First-principles data

freestanding HfO2 membrane with (100) faces and 6 cation layers, derived from the polar oIII polymorph (Pca2_1), polar axis along c, 1×2 supercell, clean surfaces, 1 Mg substituting for Hf in the outermost cation layer, 1 O vacancy, both per 51 Å² supercell by LDA on r²SCAN+rVV10 geometries (remark: the same calculation in r2SCAN+rVV10 missed its lab check; the doped film is only metastable; the doped film is only metastable with the dopants in the middle; includes a rearrangement of a face with the dopants in the middle) => Mg dopant segregation energy from the center of the film (negative favors segregation) -1.493 eV per Mg
free-standing (101) slab of tetragonal (P42/nmc) ZrO2 with 6 cation layers, hkl for a 3.6 × 3.6 × 5.2 Å cell, adsorbate-free, 1 Zr → Mg substitution + 1 O vacancy per 45 Å² cell, Mg in cation layer 2 (surface = 1) by PBEsol on r²SCAN+rVV10 geometries (remark: the same calculation in r2SCAN+rVV10 missed its lab check; the doped film is only metastable with the dopants in the middle; includes a rearrangement of a face with the dopants in the middle) => Mg dopant segregation energy from the center of the film (negative favors segregation) -0.977 eV per Mg